Simulation summary

r2SCAN predicts that Fr5CuO2Te (P4/mmm) (-2% biaxial strain in the (110) plane) has a V/N of 39.4 Å³/atom.
PET-OMAD-S (machine-learned potential) gives MgBi2O6 (P-31m) a V/N of 12.9 Å³/atom.
r2SCAN gives VPd (P4/nmm) (on the lattice of TaPd) an electronic DOS in a window of about ±0.2 eV centered on the Fermi energy of 1.138 states/eV per atom, a ħω_p (directional average) of 4.329 eV, a basal-plane Drude plasma energy ħω_p of 4.841 eV, a Drude ħω_p (c-axis component) of 3.056 eV, a directionally averaged resistivity–mean free path product of 10.03 10⁻¹⁶ Ω m² and an in-plane ρ_0 × λ (⊥ c) of 7.959 10⁻¹⁶ Ω m².
GW (G0W0@r2SCAN) predicts that Li2Tl2STe3 (C2) (+1% equibiaxial strain in (001), other strain components zero) has a calculated E_gap of 1.51 eV.